When the WCl6/(CH3)2NNH2 thermal ALD process for W on W(110) (doses: 10 Pa for 2 s then 100 Pa for 10 s, with 5 s purges) is calculated with a mean-field microkinetic model on optB88-vdW//rev-vdW-DF2 (worse than guessing on published processes) (remark: this model missed its lab check; saturation is unsure, as dense layers rebuild the surface; no growth of W, with solid C favoured; that may be false, as this functional puts deposition too far uphill), the net W growth per cycle at 400 °C is 0.00 atoms/nm².